Simulation summary

| Formula | Symmetry | System | Theory | Mean outward shift of the defect site's first shell of neighbours [Å] | Largest shift of a host atom [Å] |
|---|---|---|---|---|---|
| SnGe3Si2N8 | C2/m | V_Ge (q = 0) center (6-fold site), calculated in a cell of 28 atoms | DFT (PBEsol) | 0.096 | 0.274 |
| CaYPd4Ga2 | P-6m2 | V_Ga (q = 0) center, calculated in a cell of 32 atoms | r2SCAN meta-GGA | -0.001 | 0.066 |